{"compound": "Ba4InSbO8", "space_group": "Cmmm", "system": "at 600 K", "method": "r2SCAN", "frequency below which heat is carried in 100 nm grains (50%) [cm-1]": 58, "frequency below which heat is carried in 100 nm grains (90%) [cm-1]": 346}
{"compound": "BaY2S4", "space_group": "#62", "system": "Ba 3d core level, reference: barium, in space group 229", "method": "r2SCAN", "binding energy from the valence band top [eV]": 779.03, "binding energy shift [eV]": -1.47, "initial state part of the shift [eV]": -2.90, "screening part of the shift [eV]": 1.43}
{"compound": "CuGaTeSe", "space_group": "#9", "method": "HSE06+SOC", "undoped conductivity over relaxation time (best conducting, 900 K) [×10¹⁸ per Ω m s]": 0.0017, "undoped conductivity over relaxation time (second, 900 K) [×10¹⁸ per Ω m s]": 0.0015, "undoped conductivity over relaxation time (third, 900 K) [×10¹⁸ per Ω m s]": 0.0014}
{"compound": "CaTm2S4", "space_group": "#62", "method": "r2SCAN", "static permittivity": 15}